First-principles data

Task: estimate the r²SCAN with HSE06 band edges result for interstitial Ca in CaSeO4 (I41/a) (in equilibrium with the phases into which the crystal would decompose) (remark: further charges may be stable).
Answer: formation energy with Fermi level at valence band top (charge +2) -1.01 eV

Task: estimate the r²SCAN+rVV10 with HSE06 band edges result for a tin substitutional on tellurium in Te₂SO₇ (Pmn2₁, no. 31) (under the most favorable growth conditions for the defect) (remark: further charges may be stable; The perfect crystal gains by a distortion that a defect or a carrier set off in another calculation, so it is probably unstable at 0 K, and these numbers are for the undistorted form).
Answer: formation energy with Fermi level in mid gap 0.49 eV

Task: estimate the r²SCAN result for LuPtGe (Pnma, no. 62).
Answer: field gradient Vzz (Pt) 14.9 ×10²¹ V/m² and field gradient's asymmetry (Pt) 0.12

Task: estimate the r²SCAN result for LaSeS (P4/nmm, no. 129).
Answer: daylight through a 10 nm film 75 %

Q: What does r²SCAN+rVV10 give for a tetragonal CuInTe₂(001)/cubic GaSb(100) stack, coincidence cell 2?
A: The work of separation is 1.40 J/m² and the interface dipole is -0.16 eV.

Task: estimate the r²SCAN+rVV10 result for As₂SO₆ (P2₁2₁2, no. 18).
Answer: rms displacement along one axis at 298 K (As) 0.122 Å, rms displacement along one axis at 298 K (S) 0.128 Å and rms displacement along one axis at 298 K (O) 0.156 Å

Q: What does r²SCAN+SOC give for NiPt₉Cu₂ (P4/mmm, no. 123)?
A: The orbital moments (spins along c, Ni) is 0.034 μB and the orbital moments (spins along a, Ni) is 0.026 μB.

Q: What does r²SCAN give for 193Ir Mössbauer spectroscopy of Hf₃Ir₂Ga₃ (P6̄2m, no. 189)?
A: The quadrupole splitting (Ir) is 3.72 mm/s, the field gradient Vzz (Ir) is 24.1 ×10²¹ V/m² and the field gradient's asymmetry (Ir) is 0.00.